Simulation summary

DFT (r2SCAN) predicts that hexagonal ScNiGa (No. 194) has a bulk modulus of 115 GPa.

DFT (r2SCAN) gives tetragonal ScRuRhSb (No. 129) a bulk modulus of 184 GPa.

DFT (r2SCAN) gives tetragonal Li3OsAl2 (No. 129) a bulk modulus of 42 GPa.

DFT (r2SCAN) predicts that SrYPb (I4/mmm) (no spin) has a bulk modulus of 36 GPa.